DFT results

Calculations on Ga3P2As (Cc) with DFT (PBEsol) yield a shortest distance from Ga to its first shell of neighbours of 2.351 Å and a longest distance from Ga to its first shell of neighbours of 2.441 Å.

Calculations on Ga4P3N (Cm) with DFT (PBE) yield a shortest distance from Ga to its first shell of neighbours of 2.043 Å and a longest distance from Ga to its first shell of neighbours of 2.430 Å.

With DFT (PBE), we obtain for Al2Ga2SbAs3 (Cm) a shortest distance from Ga to its first shell of neighbours of 2.469 Å and a longest distance from Ga to its first shell of neighbours of 2.642 Å.

Calculations on ordered GaSe0.875S0.125 (Cm) with PBE+D3(BJ) yield a shortest distance from Ga to its first shell of neighbours of 2.381 Å and a longest distance from Ga to its first shell of neighbours of 2.488 Å.